First-principles data

CaF₂(110) covered by LiO(11-20)
functional: r²SCAN+rVV10 with HSE06 band edges
valence offset (film less substrate): 2.86 eV
conduction offset (film less substrate): -2.28 eV

HfSi/Si(111) Schottky junction
functional: r²SCAN
interface energy: 0.960 J/m²

AgGaSe₂(101)/CuInSe₂(101)
functional: r²SCAN+rVV10
work of separation: 1.09 J/m²
shortest distance across: 2.41 Å
interface dipole: 0.0960 eV

NbAs₂(10-1)/CaCN₂(01-12)
functional: r²SCAN+rVV10
remark: this method failed a lab check: work of separation
work of separation: 0.418 J/m²

SnSe2 on SnS
functional: r²SCAN+rVV10
remark: unreliable, as it has next to no gap
binding energy: 18.4 meV/Å²
spacing: 3.29 Å
interface dipole: 0.579 eV

R-3m RbSmO2(0001) on P63mc GaN(10-10)
functional: r²SCAN+rVV10
work of separation: 0.280 J/m²
shortest distance across: 3.27 Å
interface dipole: -1.83 eV

Ho(10-10)/FeS₂(100)
functional: r²SCAN+rVV10
shortest distance across: 2.55 Å
interface dipole: -1.23 eV

Si–Si₀.₄₀₆₂₅Ge₀.₅₉₃₇₅ heterointerface on Si₀.₇₅Ge₀.₂₅(001)
functional: HSE06 + spin-orbit coupling
electron barrier from the first layer into the second: 0.368 eV
hole barrier from the first layer into the second: -0.495 eV
calculated first layer's gap: 0.961 eV
calculated second layer's gap: 0.834 eV

hexagonal MoTe₂(0001) covered by RbErS₂(0001)
functional: r²SCAN+rVV10 with HSE06 band edges
remark: 4f levels left out
valence offset (film less substrate): 0.720 eV
conduction offset (film less substrate): 2.67 eV

Fm-3m Co2MnSn(111) on P63/mmc GaSe(0001)
functional: r²SCAN+rVV10
remark: this method failed a lab check: work of separation
work of separation: 0.905 J/m²

SrO(100) covered by CaZnF₄(001)
functional: r²SCAN+rVV10 with HSE06 band edges
valence offset (film less substrate): -3.19 eV
conduction offset (film less substrate): -0.138 eV

Cu(100)/hexagonal GaN(10-10), lattice match 2
functional: r²SCAN+rVV10
remark: this method failed a lab check: work of separation
work of separation: 2.13 J/m²

MoS₂ monolayer/Ir(110)
functional: r²SCAN+rVV10 with HSE06 band edges
remark: this method failed a lab check: a barrier's change between two contacts, against spectra
electron barrier: 0.899 eV
hole barrier: 1.18 eV

I41/amd Mg2NF(001) on P42/mnm TiO2(100)
functional: r²SCAN+rVV10
work of separation: 1.20 J/m²
shortest distance across: 1.79 Å
interface dipole: -1.45 eV

Ir₂P(100)/CaGa₂As₂(10-14)
functional: r²SCAN+rVV10
remark: this method failed a lab check: work of separation
work of separation: 2.88 J/m²

Hg₀.₆₈₇₅Mg₀.₃₁₂₅Te–Cd₀.₅₆₂₅Mg₀.₄₃₇₅Te heterointerface on CdTe(001)
functional: HSE06 + spin-orbit coupling
electron barrier from the first layer into the second: 0.980 eV
hole barrier from the first layer into the second: 0.436 eV
calculated first layer's gap: 0.524 eV
calculated second layer's gap: 1.94 eV

BaMg₂Bi₂(0001) covered by AlF₃(0001)
functional: r²SCAN+rVV10 with HSE06 band edges
valence offset (film less substrate): -8.73 eV
conduction offset (film less substrate): 1.45 eV

CuInS₂(101)/BaO(100)
functional: r²SCAN+rVV10
work of separation: 0.553 J/m²
shortest distance across: 2.03 Å
interface dipole: 1.69 eV

WS₂ monolayer/VTe₂
functional: r²SCAN+rVV10
unrelaxed work of separation: 0.280 J/m²
spacing: 3.61 Å
work function of the contact: 4.84 eV
change of vacuum level on adding the sheet: 0.0435 eV

InSe(0001) (P-6m2)/tetragonal BaTiO₃(100)
functional: r²SCAN+rVV10
work of separation: 0.336 J/m²
shortest distance across: 3.07 Å
interface dipole: -0.238 eV

SnS₂(0001)/Cu₂ZnSiS₄(010)
functional: r²SCAN+rVV10
work of separation: 0.351 J/m²
shortest distance across: 2.31 Å
interface dipole: -0.00273 eV

NdOBr(001) covered by NaCl(100)
functional: r²SCAN+rVV10 with HSE06 band edges
remark: 4f levels left out
valence offset (film less substrate): -0.161 eV
conduction offset (film less substrate): 1.03 eV

MoTeSe on Mo0.25W0.75S2
functional: r²SCAN+rVV10
binding energy: 17.6 meV/Å²
spacing: 3.47 Å
interface dipole: 0.0177 eV

YNi₂(100)/CaCN₂(01-12)
functional: r²SCAN+rVV10
remark: this method failed a lab check: work of separation
work of separation: 0.965 J/m²

interface between Pd₃Sr and HfO₂
functional: r²SCAN
remark: a learned potential made the glass
work function of the parted electrode: 2.76 eV
unrelaxed work of separation: 2.18 J/m²

Sn(101)/LuIr₂(110)
functional: r²SCAN+rVV10
work of separation: 3.29 J/m²
shortest distance across: 2.63 Å
contact potential: -0.383 eV

Al(110)/ScAl₃N₄(010) [wurtzite (11-20)], lattice match 2
functional: r²SCAN+rVV10
remark: this method failed a lab check: work of separation
work of separation: 1.72 J/m²

bilayer with phosphorene on top of MoTe₂
functional: r²SCAN+rVV10 with HSE06 band edges
remark: this method failed a lab check: barrier for holes
hole barrier from the lower sheet into the upper: 0.236 eV

MgSe₂(110)/CaF₂(110)
functional: r²SCAN+rVV10
work of separation: 0.778 J/m²
shortest distance across: 1.91 Å
interface dipole: 2.53 eV

I4/mmm Sr2TiO4(001) on Ibam SiS2(010)
functional: r²SCAN+rVV10 with HSE06 band edges
valence offset (film less substrate): 2.14 eV
conduction offset (film less substrate): 1.80 eV

interface between Al₃Ta and ZrO₂
functional: r²SCAN with HSE06 band edges
remark: a learned potential made the glass; doubtful
hole barrier: 4.26 eV

Pmmn Cu3Ge(100) on P21/m HfSe3(001)
functional: r²SCAN+rVV10
shortest distance across: 2.45 Å
interface dipole: -0.0330 eV